First-principles data

Formula, Space group, System, Method, Remark, Result
CdZnS2, "Pna2_1, #33", -, r²SCAN, -, enthalpy of formation -0.91 eV per atom
Mg2ZnCd2O5, Cm, -, r²SCAN, -, ρ 5.162 g/cm^3; avg. NN distance r_NN 2.014 Å; a-axis lattice constant 17.50 Å; b-axis length 3.337 Å; lattice constant c 4.797 Å; angle β between the conventional lattice vectors a and c 105.9 deg
BeZn3Se4, "P-43m, #215", "substitutional copper impurity at the zinc site (CuZn), substitution level 1/12", r²SCAN, -, theoretical largest energy gap near the Fermi level 2.132 eV; theoretical occupied-unoccupied gap 0.000 eV
InAlSe3, "R3m, #160", -, PET-OMAD-S+D3(BJ) (machine-learned potential), -, C44 15.24 GPa; Hill-averaged Poisson ratio 0.301
VCdI4, "C2/m, #12", "ultrathin sheet, 2 layers thick", rVV10, -, theoretical band gap 0.41 eV
Au2C3SeS2, P-1, -, PBEsol, -, mean Se NN distance 1.932 Å
(010) Ga2Al2AsSb3 surface, "Cm, #8", 6.4 Å thick film, rMS-RPBEl, -, theoretical smallest direct gap 0.396 eV
(100) AgIBr2 surface, "C2/m, #12", 11.0 Å thick film, HSE06, -, VBM depth below vacuum 6.41 eV
Ta3Nb5As3P5, "P1, #1", "substitutional sulfur impurity at the phosphorus site (SP) (next to 6 Nb), substitution level 1/10", PBEsol, -, average DOS within approximately ±0.4 eV of the Fermi level 0.271 states/eV per atom
La2Rh3Al, R-3m, "neutral H interstitial, 24-atom cell, from the pure elements", HSE06, doubtful: it includes the strain energy of another functional's geometry, ΔE_f -0.09 eV
(110) FeRhPdZn surface, "F-43m, #216", 8.4 Å thick film, HISS, -, average DOS within approximately ±0.2 eV of the Fermi level 0.141 states/eV per atom; largest on-site spin moment 3.619 μB
NpCu2Ge2, "I4/mmm, #139", -, EV93, -, magnetization M 0.79 μB/atom
(100) Cs3Ag2Cl3Br2 surface, "I4/mmm, #139", 10.2 Å thick film, r²SCAN, -, VBM depth below vacuum 5.26 eV
Hf2SnSe6, -, "substitutional lead impurity at the tin site (PbSn) in a sheet, substitution level 1/4", r²SCAN, -, VBM depth below vacuum 6.18 eV
InGaZnO4, R3m, "Nb substituting for Ga, 1 in 4", r²SCAN, "doubtful: the moment doesn't fit the electron count, so bands are partly filled on this k-mesh", net magnetic moment of the simulation cell (spin only) 1.306 μB; largest on-site spin moment 0.655 μB
PtPd3, I4/mmm, -, r²SCAN+SOC, -, average DOS within approximately ±0.2 eV of the Fermi level 1.751 states/eV per atom; ⟨v_F⟩ 2.459 10⁵ m/s
TaRhCu2, I-4m2, "neutral Cu vacancy (site 2 of 2), 36-atom cell", PBEsol, -, average DOS within approximately ±0.4 eV of the Fermi level 0.558 states/eV per atom
YbRu2Si2, -, "slab model of the (100) surface, film thickness ~8 Å", HSE06, -, work function Φ 4.39 eV
CsCl-type NiMn, -, -, r²SCAN, -, average DOS within approximately ±0.4 eV of the Fermi level 0.516 states/eV per atom; degree of spin polarisation around E_F -41.33 %; largest on-site spin moment 3.770 μB
(010) MnFeS3 surface, "P2_1/m, #11", 9.7 Å thick film, PBEsol, doubtful, work function Φ 5.36 eV
(11-20) RbSbTe2 surface, "R3m, #160", 8.9 Å thick film, HSE06, doubtful: it includes the strain energy of another functional's geometry, surface energy 0.15 J m-2
Mg3Cd5Te8, "Pm, #6", "neutral magnesium vacancy (VMg) (site 3 of 3), 32-atom supercell", r²SCAN+D3(BJ)-ATM, -, theoretical largest energy gap near the Fermi level 1.199 eV; theoretical occupied-unoccupied gap 0.103 eV
Ga2AlBAs4, Cm, "(010) surface, 7.7 Å film", LDA, -, CBM depth below vacuum 4.34 eV
BaAgSeF, "P4/nmm, #129", "substitutional rubidium impurity at the barium site (RbBa), substitution level 1/8", LDA, -, theoretical largest energy gap near the Fermi level 1.238 eV; theoretical occupied-unoccupied gap 0.000 eV